rhombohedral HfNbCN (space group R3m), zirconium on the hafnium site, 25% Zr doping by r2SCAN+D3(BJ)-ATM → electronic density of states near the Fermi level (within about 0.4 eV) 0.317 states/eV per atom
hexagonal TaWN2 (11-20) surface (space group P-6m2), film thickness 5.8 Å by PBEsol → electronic density of states near the Fermi level (within about 0.2 eV) 0.580 states/eV per atom
hexagonal Hf5Ga3 (space group P63/mcm), neutral hafnium-site vacancy (15-fold site), 32-atom host supercell by PBE (remark: doubtful: the average over energy may be far from the value at the Fermi level itself, and can even change the other way) → electronic density of states near the Fermi level (within about 0.4 eV) 0.754 states/eV per atom
ordered Al0.625Ga0.375Te0.5Se0.5, atomically thin sheet by PBE0@PBE → calculated Eg 2.64 eV
hexagonal TiNbInC (space group P-6m2) by PBE → electronic density of states near the Fermi level (within about 0.2 eV) 0.374 states/eV per atom, shear modulus (VRH average) 91.49 GPa, Hill Young's modulus EH 227.0 GPa, elastic constant C11 270.1 GPa, elastic constant C12 96.02 GPa, elastic constant C13 82.65 GPa
SiGe (space group P63mc), neutral Si vacancy (site 1 of 2), 32-atom cell, Ge-rich by PBEsol (remark: doubtful) → E_form 2.18 eV
Ga2SeS (space group P63mc), neutral Se vacancy, under -1.5% of biaxial strain in the (0001) plane, 32-atom cell by PBE+D3(BJ) → mean radial shift ⟨Δr⟩ of the defect's first neighbours (negative if inward) -0.232 Å, maximum host-atom displacement Δr_max 0.244 Å
orthorhombic WSiGe (010) surface (space group Pmmn), film thickness 12.0 Å by PBEsol → electronic density of states near the Fermi level (within about 0.2 eV) 0.629 states/eV per atom
monoclinic La2YAlO6 (space group P21) by HSE06@PBE → calculated Eg 5.85 eV
monoclinic ordered Ga0.25Al0.75P0.25Sb0.25As0.5 (space group Pm) by r²SCAN → V/N 23.7 Å3/atom
tetragonal SrSn2Pb (space group P4/mmm) by PBEsol (remark: doubtful: it includes the strain energy of another functional's geometry) → alloy formation enthalpy from the Pm-3m parent compounds SrPb3 and SrSn3 5.905 meV per atom
triclinic PdPtGe (space group P1), neutral platinum antisite on the palladium site (site 3 of 3), 27-atom simulation cell, with respect to the elemental phases by PET-OMat-S (machine-learned potential) → E_form 0.21 eV